## Ir1 Li7 O6 (R3)
DFT-r2SCAN results
average net Bader charge per Li atom: 0.88 e
average net Bader charge per Ir atom: 1.93 e
average net Bader charge per O atom: -1.35 e

## Dy1 Hg3 (P6₃/mmc)
DFT-r2SCAN results
average net Bader charge per Dy atom: 1.64 e
average net Bader charge per Hg atom: -0.55 e

## TmScIn2Te4 (P2/m)
r2SCAN+rVV10 results
average net Bader charge per Tm atom: 1.75 e
average net Bader charge per Sc atom: 1.67 e
average net Bader charge per In atom: 0.57 e
average net Bader charge per Te atom: -1.14 e

## Fe1 Ir2 Rh1 (I4/mmm)
DFT-r2SCAN results
average net Bader charge per Fe atom: 0.83 e
average net Bader charge per Rh atom: -0.05 e
average net Bader charge per Ir atom: -0.39 e

## C1 Cu1 Fe1 La2 (P4/mmm)
DFT-r2SCAN results
average net Bader charge per La atom: 1.41 e
average net Bader charge per Fe atom: -0.02 e
average net Bader charge per Cu atom: -1.10 e
average net Bader charge per C atom: -1.70 e

## C₁₃H₁₂N₂O₂ (P2₁)
r2SCAN+rVV10 results
average net Bader charge per C atom: 0.06 e
average net Bader charge per H atom: 0.10 e
average net Bader charge per O atom: -0.52 e
average net Bader charge per N atom: -0.47 e

## YNbFe2 (P4/mmm)
DFT-r2SCAN results
average net Bader charge per Y atom: 1.38 e
average net Bader charge per Nb atom: 0.68 e
average net Bader charge per Fe atom: -1.03 e

## Co1 Fe4 Mg1 O8 (R3m)
r2SCAN+U results
average net Bader charge per Mg atom: 1.75 e
average net Bader charge per Co atom: 1.37 e
average net Bader charge per Fe atom: 1.89 e
average net Bader charge per O atom: -1.33 e

## Mg3 O16 V8 Zn1 (C2)
r2SCAN+U results
average net Bader charge per Mg atom: 1.75 e
average net Bader charge per Zn atom: 1.33 e
average net Bader charge per V atom: 1.93 e
average net Bader charge per O atom: -1.38 e

## Ca1 Fe1 Ge2 Rh1 (I4̄m2)
DFT-r2SCAN results
average net Bader charge per Ca atom: 1.40 e
average net Bader charge per Fe atom: 0.32 e
average net Bader charge per Rh atom: -0.77 e
average net Bader charge per Ge atom: -0.48 e

## Fe1 Ga2 Y1 (Cmmm)
DFT-r2SCAN results
average net Bader charge per Y atom: 1.70 e
average net Bader charge per Fe atom: -0.38 e
average net Bader charge per Ga atom: -0.66 e

## Cu1 Ru3 Zr4 (Pmmm)
DFT-r2SCAN results
average net Bader charge per Zr atom: 1.49 e
average net Bader charge per Ru atom: -1.64 e
average net Bader charge per Cu atom: -1.04 e

## NaAgCaBr4 (Imma)
r2SCAN+rVV10 results
average net Bader charge per Na atom: 0.87 e
average net Bader charge per Ag atom: 0.52 e
average net Bader charge per Ca atom: 1.56 e
average net Bader charge per Br atom: -0.74 e

## Mn4 Nb3 W1 (Pmmm)
DFT-r2SCAN results
average net Bader charge per Nb atom: 0.79 e
average net Bader charge per W atom: -0.09 e
average net Bader charge per Mn atom: -0.57 e

## LiUO₂(PO₄)·4H₂O (P4/n)
r2SCAN+rVV10 results
average net Bader charge per Li atom: 0.91 e
average net Bader charge per U atom: 3.11 e
average net Bader charge per H atom: 0.63 e
average net Bader charge per P atom: 3.88 e
average net Bader charge per O atom: -1.30 e

## Br2 Cu2 I1 Rb1 (P2₁/m)
r2SCAN+rVV10 results
average net Bader charge per Rb atom: 0.85 e
average net Bader charge per Cu atom: 0.42 e
average net Bader charge per I atom: -0.38 e
average net Bader charge per Br atom: -0.65 e